DFT results

## monoclinic Hf2CN (P2/m), neutral Hf vacancy (V_Hf) (site 1 of 4), supercell of 24 atoms
DFT-r2SCAN results
near-Fermi-level density of states (DOS, window half-width ≈ 0.4 eV): 0.127 states/eV per atom

## SnGeO2, sheet
BLYP results
remark: doubtful: it includes the strain energy of another functional's geometry
mixing energy relative to isostructural SnO and GeO sheets: 16.23 meV/atom

## Ga3Al2As5 (Cm)
PBE+D3 results
remark: doubtful: it includes the strain energy of another functional's geometry
E_form: -0.42 eV atom⁻¹

## trigonal Ga3InTe2S2 (P3m1), neutral H interstitial defect (H_i), 32-atom supercell, elemental reference states
PBE+D3(BJ) results
defect formation energy: 1.09 eV